{"formula": "Ni(CO)4 on Al/Ni-terminated NiAl(110) with 2.1 preadsorbed C2H5 per nm²", "case": "surface cell area 0.94 nm²", "xc": "rev-vdW-DF2", "remark": "an adsorbed state may be short-lived", "total net Bader charge summed over the adsorbate atoms [e]": -0.94, "adsorption-induced work function shift Δφ [eV]": 0.12, "highest harmonic wavenumber of the adsorbate [cm-1]": 2025}
{"formula": "CH3C(CH2)O on Ru(10-15)", "xc": "rev-vdW-DF2", "total net Bader charge summed over the adsorbate atoms [e]": -0.46, "ΔΦ_ads at an area of 1.35 nm² per adsorbate [eV]": -0.19, "highest harmonic wavenumber of the adsorbate [cm-1]": 3099}
{"formula": "bis(N,N'-diisopropylacetamidinato)nickel adsorbed on α-cristobalite SiO2(101) with 4.9 single silanols per nm²", "case": "coverage 0.61 × 10¹⁴ cm⁻², molecular state", "xc": "r2SCAN+rVV10", "q_ads (Bader, net) [e]": 0.13, "adsorption-induced change in vacuum level, ΔE_vac [eV]": -0.88, "absolute Hirshfeld spin moment of the adsorbate [Bohr magnetons]": 0.00}
{"formula": "SiMe3(NMe2) adsorbed on aminated monoclinic HfO2(001), with 3.8 bridging NH2 and 3.8 bridging OH per nm²", "case": "coverage 0.95 × 10¹⁴ cm⁻², molecular state", "xc": "r2SCAN+rVV10", "remark": "the surface is metastable, as it has a lower form", "q_ads (Bader, net) [e]": 0.01, "adsorption-induced change in vacuum level, ΔE_vac [eV]": -0.22}
{"formula": "SiMe3(NHSiMe3) adsorbed on β-Si3N4(0001) with 6.0 F and 6.0 NH per nm²", "case": "coverage 0.67 × 10¹⁴ cm⁻², molecular state", "xc": "r2SCAN+rVV10", "q_ads (Bader, net) [e]": 0.04, "adsorption-induced change in vacuum level, ΔE_vac [eV]": 0.04}
{"formula": "CN on Cu(111)", "xc": "rev-vdW-DF2", "total net Bader charge summed over the adsorbate atoms [e]": -0.59, "ΔΦ_ads at an area of 0.9 nm² per adsorbate [eV]": 0.69, "highest harmonic wavenumber of the adsorbate [cm-1]": 1990}
{"formula": "SiSiSi on Rh(111)", "xc": "rev-vdW-DF2", "remark": "an adsorbate's atoms are at most weakly bonded to each other", "total net Bader charge summed over the adsorbate atoms [e]": 2.10, "ΔΦ_ads at an area of 1.01 nm² per adsorbate [eV]": -0.22, "highest harmonic wavenumber of the adsorbate [cm-1]": 320}
{"formula": "Mo(NH3)(CO)5 adsorbed on Mo/N-terminated β-Mo2N(001)", "xc": "rev-vdW-DF2", "total net Bader charge summed over the adsorbate atoms [e]": -2.41, "ΔΦ_ads at an area of 1.62 nm² per adsorbate [eV]": 0.33, "highest harmonic wavenumber of the adsorbate [cm-1]": 3461}
{"formula": "HCl on an unpassivated Ge(100) wafer surface, p(2×2) with buckled dimers", "case": "coverage 0.78 × 10¹⁴ cm⁻², molecular state", "xc": "r2SCAN+rVV10", "remark": "at best metastable, as a reacted form is lower in r2SCAN+rVV10", "q_ads (Bader, net) [e]": -0.06, "adsorption-induced change in vacuum level, ΔE_vac [eV]": -0.03}
{"formula": "N/Si(100)-p(2×2) (bare surface, buckled dimers)", "case": "θ = 0.85 nm⁻²", "xc": "r2SCAN+rVV10", "q_ads (Bader, net) [e]": -2.18, "adsorption-induced change in vacuum level, ΔE_vac [eV]": 0.04, "absolute Hirshfeld spin moment of the adsorbate [Bohr magnetons]": 0.05}
{"formula": "O_ad on Cp/Mo(110) with a Cp surface density of 2.3 nm⁻²", "case": "surface cell area 1.75 nm²", "xc": "rev-vdW-DF2", "total net Bader charge summed over the adsorbate atoms [e]": -1.09, "adsorption-induced work function shift Δφ [eV]": 0.11, "highest harmonic wavenumber of the adsorbate [cm-1]": 486}
{"formula": "N2H4 adsorbed on the chlorine-terminated Si0.5Ge0.5(100) surface with a (2×1) dimer reconstruction and a single Cl on each dimer atom", "case": "coverage 0.82 × 10¹⁴ cm⁻², molecular state", "xc": "r2SCAN+rVV10", "remark": "one random arrangement of the alloy", "q_ads (Bader, net) [e]": 0.04, "adsorption-induced change in vacuum level, ΔE_vac [eV]": -0.40}